According to DFT (PBEsol), cleavage along a (0001) plane doped with Pt at Co sites in hexagonal Co in No. 194 (4.78 Pt per nm² or 1 per 4 primitive cells of the plane, neutral cell, cut between atomic planes 1.98 Å apart, with Pt in the crystal before cleaving) has a Bader charge of Pt of -0.76 e, a shortest Pt-Co distance of 2.457 Å, a magnetic moment of Pt of 0.38 μB and an expansion normal to the sheet of 0.13 Å.

At the DFT (r2SCAN) level, cleavage along a (10$\bar{1}$0) plane doped with Pt at Ta sites in hexagonal TaN in No. 187 (WC-type structure, 2.95 Pt per nm² or 1 per 4 primitive cells of the plane, neutral cell, cut between atomic planes 1.70 Å apart, with N outermost on one side and Ta on the other, with Pt on the relaxed surface after cleaving, on the side cut with Ta outermost) (remark: r2SCAN probably overstates the clean faces' magnetism) shows a Bader charge of Pt of -0.84 e, a shortest Pt-N distance of 2.122 Å and a height of Pt above the outermost host atom of -1.49 Å.

At the DFT (r2SCAN) level, Pt migration by the vacancy mechanism in Nb4N3 in I4/mmm (on Nb's site, paired with a vacancy of Nb) shows a Bader charge of Pt (in the lowest state) of -0.70 e, a magnetic moment of Pt (in the lowest state) of 0 μB, a relaxation volume (in the lowest state) of 1.0 Å³, a shortest Pt-N distance (in the lowest state) of 2.55 Å and a shortest Pt-Nb distance (in the lowest state) of 2.60 Å.

At the r²SCAN on r²SCAN+rVV10 geometries level, a surface Pt atom (bonded to 9 Pt, and to N of the adsorbate; 0.2 Å above the adsorbate-free surface's top heavy atom; one of 2 alike) beside intact adsorbed SiMe2(NMe2)2 on clean Pt(111) surface (coverage 0.94 per nm²) shows a Bader charge of Pt (ground state) of 0.08 e and a Bader charge of Pt (with the core hole, counting its charge) of 0.11 e.

According to DFT (r2SCAN), interstitially incorporated Pt in amorphous InGaZnO$_4$ (charge +3, mean over cells' lowest sites) (remark: a learned potential made the glass) has a Bader charge of Pt of 1.18 e and a net spin moment of 1 μB.

At the DFT (r2SCAN) level, one added atom of platinum in tetragonal TiTaN$_2$ in No. 141 (an ordered alloy, having taken the site of one N, which it pushed off) shows a Bader charge of Pt of -1.47 e, a magnetic moment of Pt of 0 μB, a relaxation volume of 29.1 Å³, a shortest Pt-Ti distance of 2.38 Å, a shortest Pt-Ta distance of 2.45 Å and a shortest Pt-N distance of 2.72 Å.

According to DFT (r2SCAN), Ti-site Pt in hexagonal TiB$_2$ in No. 191 has a Bader charge of Pt of -0.17 e, a magnetic moment of Pt of 0 μB, a relaxation volume of 3.2 Å³, a shortest Pt-B distance of 2.42 Å and a shortest Pt-Ti distance of 3.02 Å.

At the DFT (r2SCAN) level, Pt substituting for Ru in amorphous Ru$_{50}$Ti$_{50}$ (mean over sites) (remark: a learned potential made the glass) shows a Bader charge of Pt of -1.55 e, a Bader volume of Pt of 21.8 Å³, a magnetic moment of Pt of 0 μB and a distance from Pt to its nearest atom of 2.56 Å.